Calculated properties

1. InGaZnO4 in the amorphous phase, O atom (bonded to 1 Ga and 2 Zn; 3.39 Å from the defect) at an O vacancy holding two H (charge +2; as one H on metal and a hydroxyl; the missing O was bonded to 1 Ga and 3 Zn; nearest metals Zn at 1.8 Å, Zn at 1.9 Å, Zn at 2.7 Å, Ga at 3.1 Å and In at 3.4 Å): LAK on r2SCAN geometries (remark: such values missed their lab check; a learned potential made the glass) ¹⁷O quadrupole coupling C_Q (eQV_zz/h) 3.42 MHz
2. a-In–Ga–Zn–O with cation ratio In:Ga:Zn = 1:1:4, O atom (bonded to 1 Ga and 3 Zn; 2.73 Å from the defect) at interstitial H (charge -1; as H on metal; nearest metals Zn at 1.7 Å, In at 1.8 Å, Zn at 2.6 Å, Ga at 3.2 Å and Zn at 3.2 Å): HSE06 on r2SCAN geometries (remark: such values missed their lab check; a learned potential made the glass; usually not the lowest form at this charge) ¹⁷O quadrupole coupling C_Q (eQV_zz/h) -2.88 MHz
3. amorphous In-Ga-Zn oxide (In:Ga:Zn = 1:3:6), O atom (bonded to 2 Ga and 1 Zn; 2.82 Å from the defect) at an O vacancy holding one H (charge -1; as H on metal; the missing O was bonded to 1 Ga and 3 Zn; nearest metals Ga at 1.7 Å, Zn at 2.0 Å, Zn at 2.7 Å, Zn at 3.1 Å and Zn at 3.2 Å): HSE06 on r2SCAN geometries (remark: such values missed their lab check; a learned potential made the glass; it may ionize in a larger cell; metals trap two of the electrons, and in HSE06 such forms are almost never as stable as charge +1) ¹⁷O quadrupole coupling C_Q (eQV_zz/h) 5.92 MHz
4. amorphous In-Ga-Zn oxide (In:Ga:Zn = 1:2:1), O atom (bonded to 3 Ga; 3.87 Å from the defect) at an O vacancy holding one H (charge -1; as H on metal; the missing O was bonded to 3 Ga; nearest metals In at 1.6 Å, Zn at 1.7 Å, In at 2.6 Å, Ga at 2.7 Å and Zn at 3.9 Å): HSE06 on r2SCAN geometries (remark: such values missed their lab check; a learned potential made the glass; metals trap two of the electrons, and in HSE06 such forms are almost never as stable as charge +1) ¹⁷O quadrupole coupling C_Q (eQV_zz/h) 6.31 MHz
5. a-In–Ga–Zn–O with cation ratio In:Ga:Zn = 2:1:2, O atom (bonded to 3 Zn; 3.48 Å from the defect) at an O vacancy holding two H (charge 0; as two H on metals; the missing O was bonded to 2 In and 2 Zn; nearest metals In at 2.2 Å, In at 2.2 Å, Zn at 2.6 Å, Zn at 3.1 Å and In at 3.7 Å): LAK on r2SCAN geometries (remark: such values missed their lab check; a learned potential made the glass) ¹⁷O quadrupole coupling C_Q (eQV_zz/h) 4.32 MHz
6. a-In–Ga–Zn–O with cation ratio In:Ga:Zn = 3:1:2, O atom (bonded to 2 In and 2 Zn; 3.02 Å from the defect) at an O vacancy holding one H (charge +1; as H on metal; the missing O was bonded to 3 In and 1 Zn; nearest metals Zn at 1.7 Å, In at 2.2 Å, In at 2.5 Å, In at 2.6 Å and In at 3.4 Å): r2SCAN meta-GGA (remark: such values missed their lab check; a learned potential made the glass; includes a lasting rearrangement of the glass) ¹⁷O quadrupole coupling C_Q (eQV_zz/h) 3.20 MHz, electric field gradient asymmetry parameter 0.61
7. a-In–Ga–Zn–O with cation ratio In:Ga:Zn = 4:2:3, O atom (bonded to 2 In and 1 Zn; 1.76 Å from the defect) at interstitial H (charge -1; as a hydroxyl; nearest metals Zn at 2.5 Å, Zn at 2.5 Å, In at 2.6 Å, In at 2.9 Å and In at 3.0 Å): r2SCAN meta-GGA (remark: such values missed their lab check; a learned potential made the glass; it may ionize in a larger cell; metals trap two of the electrons, and in HSE06 such forms are almost never as stable as charge +1) ¹⁷O quadrupole coupling C_Q (eQV_zz/h) 3.26 MHz, electric field gradient asymmetry parameter 0.34
8. Ga2O3 in the amorphous phase, O atom (bonded to 3 Ga; 3.50 Å from the defect) at interstitial H (charge +1; as a hydroxyl; nearest metals Ga at 2.4 Å, Ga at 2.4 Å, Ga at 2.7 Å, Ga at 2.7 Å and Ga at 2.7 Å): r2SCAN meta-GGA (remark: such values missed their lab check; a learned potential made the glass) ¹⁷O quadrupole coupling C_Q (eQV_zz/h) 5.93 MHz, electric field gradient asymmetry parameter 0.65
9. amorphous In-Zn mixed oxide with a molar In-to-Zn ratio of 1:3, O atom (bonded to 2 In and 2 Zn; 2.96 Å from the defect) at interstitial H (charge -1; as H on metal; nearest metals Zn at 1.6 Å, Zn at 1.9 Å, In at 2.9 Å, Zn at 3.0 Å and Zn at 3.0 Å): HSE06 on r2SCAN geometries (remark: such values missed their lab check; a learned potential made the glass; usually not the lowest form at this charge) ¹⁷O quadrupole coupling C_Q (eQV_zz/h) -1.98 MHz
10. a-In–Ga–Zn–O with cation ratio In:Ga:Zn = 4:1:1, O atom (bonded to 4 In; 3.05 Å from the defect) at an O vacancy (charge +2; the missing O was bonded to 3 In and 1 Ga; nearest metals In at 2.2 Å, Ga at 2.2 Å, In at 2.4 Å, In at 2.7 Å and Zn at 3.0 Å): HSE06 on r2SCAN geometries (remark: such values missed their lab check; a learned potential made the glass; includes a lasting rearrangement of the glass) ¹⁷O quadrupole coupling C_Q (eQV_zz/h) 3.78 MHz
11. amorphous In-Ga mixed oxide with a molar In-to-Ga ratio of 1:2, O atom (bonded to 2 In and 1 Ga; 3.61 Å from the defect) at an O vacancy holding one H (charge -1; as H on metal; the missing O was bonded to 4 In; nearest metals In at 2.0 Å, In at 2.1 Å, In at 2.2 Å, In at 2.8 Å and Ga at 3.3 Å): LAK on r2SCAN geometries (remark: such values missed their lab check; a learned potential made the glass; metals trap two of the electrons, and in HSE06 such forms are almost never as stable as charge +1) ¹⁷O quadrupole coupling C_Q (eQV_zz/h) 5.43 MHz
12. a-In–Ga–Zn–O with cation ratio In:Ga:Zn = 1:3:2, O atom (bonded to 2 In and 1 Ga; 3.00 Å from the defect) at interstitial H (charge -1; as H on metal; nearest metals Zn at 1.8 Å, In at 1.8 Å, Ga at 2.6 Å, Zn at 2.9 Å and Zn at 3.0 Å): HSE06 on r2SCAN geometries (remark: such values missed their lab check; a learned potential made the glass; usually not the lowest form at this charge) ¹⁷O quadrupole coupling C_Q (eQV_zz/h) 5.01 MHz
13. a-In–Ga–Zn–O with cation ratio In:Ga:Zn = 5:1:6, O atom (bonded to 2 In and 2 Zn at 2.02 to 2.25 Å), melt-quench model no. 1, without defects: LAK on r2SCAN geometries (remark: such values missed their lab check; a learned potential made the glass) ¹⁷O quadrupole coupling C_Q (eQV_zz/h) -2.12 MHz
14. amorphous In-Ga mixed oxide with a molar In-to-Ga ratio of 3:1, O atom (bonded to 4 In and 1 Ga at 2.15 to 2.51 Å), melt-quench model no. 4, without defects: LAK on r2SCAN geometries (remark: such values missed their lab check; a learned potential made the glass) ¹⁷O quadrupole coupling C_Q (eQV_zz/h) 2.07 MHz
15. a-In–Ga–Zn–O with cation ratio In:Ga:Zn = 2:1:1, O atom (bonded to 1 In, 1 Ga and 2 Zn; 3.27 Å from the defect) at an O vacancy (charge 0; the missing O was bonded to 1 In, 1 Ga and 1 Zn; nearest metals Ga at 1.5 Å, In at 1.9 Å, Zn at 2.5 Å, Ga at 3.4 Å and Zn at 3.5 Å): r2SCAN meta-GGA (remark: such values missed their lab check; a learned potential made the glass) ¹⁷O quadrupole coupling C_Q (eQV_zz/h) 3.68 MHz, electric field gradient asymmetry parameter 0.63
16. amorphous In-Ga-Zn oxide (In:Ga:Zn = 1:1:2), O atom (bonded to 2 Ga and 1 Zn; 3.36 Å from the defect) at interstitial H (charge -1; as H on metal; nearest metals Zn at 1.7 Å, Zn at 1.7 Å, Ga at 2.5 Å, Zn at 3.0 Å and Ga at 3.2 Å): LAK on r2SCAN geometries (remark: such values missed their lab check; a learned potential made the glass; usually not the lowest form at this charge) ¹⁷O quadrupole coupling C_Q (eQV_zz/h) -4.48 MHz
17. amorphous In-Ga mixed oxide with a molar In-to-Ga ratio of 2:1, O atom (bonded to 4 In; 3.26 Å from the defect) (the higher in coupling of 2 such) at interstitial H (charge +1; as a hydroxyl; nearest metals In at 2.4 Å, In at 2.6 Å, In at 2.7 Å, In at 2.7 Å and Ga at 2.9 Å): HSE06 on r2SCAN geometries (remark: such values missed their lab check; a learned potential made the glass) ¹⁷O quadrupole coupling C_Q (eQV_zz/h) -2.03 MHz
18. amorphous In-Ga-Zn oxide (In:Ga:Zn = 5:1:3), O atom (bonded to 4 In; 2.79 Å from the defect) at interstitial H (charge +1; as a hydroxyl; nearest metals In at 2.6 Å, Zn at 2.6 Å, In at 2.6 Å, In at 2.6 Å and In at 2.7 Å): r2SCAN meta-GGA (remark: such values missed their lab check; a learned potential made the glass) ¹⁷O quadrupole coupling C_Q (eQV_zz/h) 1.77 MHz, electric field gradient asymmetry parameter 0.68
19. a-In–Ga–Zn–O with cation ratio In:Ga:Zn = 2:2:1, O atom (of a hydroxyl; neighbours Ga at 1.93 Å (which has 5 O), In at 2.19 Å (6 O); H at 1.001 Å; 1.0 Å from the defect) at interstitial H (charge -1; as a hydroxyl; nearest metals Ga at 2.3 Å, In at 2.5 Å, In at 2.7 Å, In at 2.9 Å and Zn at 3.2 Å): HSE06 on r2SCAN geometries (remark: such values missed their lab check; a learned potential made the glass; metals trap two of the electrons, and in HSE06 such forms are almost never as stable as charge +1) ¹⁷O quadrupole coupling C_Q (eQV_zz/h) 5.33 MHz, electric field gradient asymmetry parameter 0.40
20. amorphous Ga-Zn mixed oxide with a molar Ga-to-Zn ratio of 2:1, O atom (bonded to 3 Ga at 1.80 to 2.04 Å), melt-quench model no. 2, without defects: r2SCAN meta-GGA (remark: such values missed their lab check; a learned potential made the glass) ¹⁷O quadrupole coupling C_Q (eQV_zz/h) 4.72 MHz, electric field gradient asymmetry parameter 0.72